DFT results

When HfO2: monoclinic HfO2 with 1 N and 1 Si added, and 1 O removed, in charge state +2, structure f9b45b is calculated with r2SCAN, the energy relative to the starting structure is -0.14 eV.
When Si: the Si(001) surface with 1 As, 1 Si and 2 H added, structure 1b0a3d is calculated with PBEsol, the energy relative to the starting structure is -1.58 eV.
When InP: the InP(110) surface with 2 O and 2 H added, and 3 In removed, structure 6429f4 is calculated with PBEsol, the energy relative to the starting structure is 0.10 eV.
When GaN host cell + 2 Mg + 1 O + 2 H − 2 Ga − 1 N (total charge −1, geometry 328904) is calculated with r2SCAN, the energy relative to the starting structure is -2.57 eV.
We ran r2SCAN on SiC: 4H-SiC with 1 N and 1 H added, structure 9fb516 and found that its energy relative to the starting structure is -3.07 eV.
We ran r2SCAN on ZrO2: monoclinic ZrO2 with 2 Al and 1 Cl added, and 2 Zr removed, in charge state −1, structure d420bc and found that its energy relative to the starting structure is -1.90 eV.
We ran PBEsol on CdTe: CdTe with 2 Cl added and 3 Te removed, in charge state +2, structure 3cbc6a and found that its energy relative to the starting structure is -0.06 eV.
When SiO2: α-quartz with 1 N and 3 H added, in charge state +1, structure 4e62ba is calculated with PBEsol, the energy relative to the starting structure is -1.23 eV.
We ran PBEsol on InAs: InAs with 4 As added, in charge state +1, structure 13d643 and found that its energy relative to the starting structure is 0.65 eV.
We ran PBEsol on Al2O3: the α-Al2O3(0001) surface with 2 Cl and 2 H added, structure 9530a8 and found that its energy relative to the starting structure is -1.69 eV.
We ran r2SCAN on BN: monolayer hexagonal BN with 3 C and 1 O added, and 3 B removed, structure 2b4d71 and found that its energy relative to the starting structure is -4.45 eV.
We ran PBEsol on MoS2: monolayer MoS2 with 2 O and 1 H added, and 1 Mo removed, structure e1eba8 and found that its energy relative to the starting structure is -3.94 eV.
When InSe: monolayer InSe with 3 O and 1 Se added, structure 9dacbf is calculated with PBEsol, the energy relative to the starting structure is -5.39 eV.
We ran PBEsol on Cu: the Cu(111) surface with 1 F and 2 S added, structure 806e8f and found that its energy relative to the starting structure is 0.74 eV.
When the Ru(0001) slab with an extra 4 N (model 275669) is calculated with r2SCAN, the energy relative to the starting structure is -2.12 eV.
We ran PBEsol on MoSe2: monolayer MoSe2 with 3 H added and 2 Se removed, structure 2d6da5 and found that its energy relative to the starting structure is -3.21 eV.
When WSe2: monolayer WSe2 with 2 Nb added, and 1 Se and 2 W removed, structure 71b864 is calculated with PBEsol, the energy relative to the starting structure is -0.27 eV.